{"formula": "amorphous In-Ga-Zn oxide (In:Ga:Zn = 3:1:1)", "case": "O atom (bonded to 3 In and 1 Ga; 2.91 Å from the defect) at interstitial H (charge -1; as a hydroxyl; nearest metals In at 2.4 Å, In at 2.5 Å, In at 2.9 Å, Ga at 2.9 Å and Ga at 3.3 Å)", "xc": "HSE06 on r2SCAN geometries", "remark": "such values missed their lab check; a learned potential made the glass; metals trap two of the electrons, and in HSE06 such forms are almost never as stable as charge +1", "C_Q(¹⁷O) [MHz]": -3.27}
{"formula": "gallium mononitride", "sg": "P6₃mc", "case": "B4 structure, stretched in the [2-1-10] direction, other stresses relaxed to a constant 2 GPa hydrostatic tension, stress and strain as increments from the hydrostatic state", "xc": "PBEsol", "remark": "not checked against measurements", "ideal strength in tension (first peak of the true stress vs. strain curve) [GPa]": 36.1, "critical engineering strain εc at peak tensile stress [%]": 25}
{"formula": "amorphous InGaZnO₄ cooled from the melt at 3 K/ps", "case": "In atom (neighbours O at 2.04, 2.07, 2.11 and 2.11 Å; nearest metal Zn at 3.16 Å; 3.92 Å from the defect) at an O vacancy (charge +2; the missing O was bonded to 3 Ga; nearest metals Ga at 1.7 Å, Ga at 2.1 Å, Ga at 2.7 Å, Ga at 2.7 Å and In at 3.3 Å)", "xc": "LAK ΔSCF on r2SCAN geometries", "remark": "not checked against measurements; a learned potential made the glass; includes a lasting rearrangement of the glass; without the cell's charged background, about 0.2 eV higher per unit of positive charge", "ΔEB(In 3d) with respect to the pristine-film In average [eV]": 0.22}
{"formula": "In-Ga-O in the amorphous phase (In:Ga at. ratio 3:1)", "case": "In atom (with a share of the trapped electrons; neighbours O at 2.13, 2.21, 2.29 and 2.49 Å; nearest metal In at 2.88 Å; 2.21 Å from the defect) at an O vacancy (charge 0; the missing O was bonded to 3 In and 1 Ga; nearest metals In at 1.9 Å, In at 2.2 Å, In at 2.5 Å, Ga at 3.1 Å and Ga at 3.5 Å)", "xc": "HSE06 ΔSCF on r2SCAN geometries", "remark": "not checked against measurements; a learned potential made the glass; it may ionize in a larger cell; includes a lasting rearrangement of the glass", "ΔEB(In 3d) with respect to the pristine-film In average [eV]": -0.52}